Calculated properties

crystal, symmetry, case, functional, remark, result
Al2S2Te, I41md, -, HSE, -, bulk modulus 29 GPa
La₂NiN₂, I4/mmm, -, HSE, -, energy of formation -1.17 eV/atom
pyrite-type GeN₂, -, -, r2SCAN+D3(BJ), without LO-TO splitting, top optical phonon 993 cm-1
RuCu, Amm2, -, optB86b-vdW, -, volume 12.7 Å³/atom
YGaCO, R3̄m, -4.5% strain applied along the [11̄00] axis, r²SCAN, without LO-TO splitting, top optical phonon 667 cm-1
Ca₅MgGe₂O₂, Imm2, -, MACE-MPA-0 (machine-learned potential), doubtful: the cell and its end members may not have kept one structure, energy of mixing from Ca3GeO and Mg3GeO in the Imma structure 6.360 meV/atom
In₃Al₂P₄Bi, R3m, -, r2SCAN+rVV10, doubtful: the gap is so narrow that the bands may be crossed or inverted, calculated band gap 0.11 eV
VGeS₄, I4₁md, -, MACE-MPA-0 (machine-learned potential), -, bulk modulus 66 GPa
Rh₂Co₃Ni, C2/m, -, DFT-LDA, -, density of states within about 0.2 eV of the Fermi level 1.541 states/eV per atom; spin polarisation near the Fermi level -12.40 %; largest spin moment on one atom 1.712 μB
TaSi, Pnma, +0.5% uniaxial strain along [001], HSE, without LO-TO splitting, top optical phonon 449 cm-1
Ba₂Zr₂AsP, Imma, -, HSE, -, energy of formation -1.00 eV/atom
MgZnSSe, Pmm2, at 1 GPa, DFT-LDA, -, calculated smallest direct gap 1.895 eV